DFT results

- HgCoO2 (P2/m): r2SCAN with spin-orbit coupling signed inversion gap at the r2SCAN level (positive if normal, negative if inverted) 0.66 eV
- BiIPo (#164): r2SCAN with spin-orbit coupling signed inversion gap at the r2SCAN level (positive if normal, negative if inverted) -0.28 eV
- Tl2PdSe2 (Immm): r2SCAN with spin-orbit coupling signed inversion gap at the r2SCAN level (positive if normal, negative if inverted) 1.55 eV